DFT results

Crystal & Space group & System & Theory & Electron affinity [eV] \\
\hline
CdHg4SeTe4 & Imm2, #44 & (010) facet, 9.1 Å film & DFT-r2SCAN & 4.33 \\
MgZn2SSe2 & I-4m2, #119 & (100) facet, 4.0 Å film & DFT-r2SCAN & 3.17 \\
Ag2InGaTe4 & I-42m, #121 & (100) facet, 6.3 Å film & HISS & 3.62 \\
ordered Ga0.5Al0.5N & Pna2_1, #33 & (010) facet, 9.4 Å film & EV93 & 2.70 \\
GeSiN2O & Cc, #9 & (010) facet, 8.5 Å film & DFT (LDA) & 4.42 \\
Eu2CN2Cl2 & C2/m & (010) surface, 10.3 Å film & DFT-HSE06 & 1.33 \\
CuBiSF2 & Cmcm, #63 & (100) facet, 7.7 Å film & DFT-r2SCAN & 3.41 \\
In2MnZr2Se6 & C2/m & (010) surface, 11.3 Å film & DFT-PBEsol & 4.69 \\
CuAlSTe & Cc, #9 & (010) facet, 15.9 Å film & DFT-r2SCAN & 4.16 \\
InGa3N2Sb2 & Cm, #8 & (010) facet, 9.5 Å film & r²SCAN+SOC & 4.17 \\
SrCoSeO6 & P312, #149 & (11-20) facet, 4.9 Å film & DFT-r2SCAN & 5.65 \\
LiTlSe2 & I-42d, #122 & (110) facet, 8.4 Å film & DFT-HSE06 & 4.37 \\